1. Al3LiCs2F12 (R-3m), F self-interstitial: r2SCAN with HSE06 band edges zero phonon line (electron capture at charge 0) 6.76 eV, relaxation energy (electron capture at charge 0) 3.71 eV, emission peak if radiative (electron capture at charge 0) 3.05 eV, emission width at 300 K (electron capture at charge 0) 1.14 eV